Calculated properties

| crystal | space group | case | method | substitutional energy [eV] |
|---|---|---|---|---|
| Al8Ti3W | No. 38 | Mn substituting for Ti (site 2 of 3), 1 out of 9 | r2SCAN | 1.0 |
| rutile MgF2 | P42/mnm | Cu substituting for Mg, under -2.4% of biaxial strain in the (001) plane, 1 in 8 | PBEsol | 6.5 |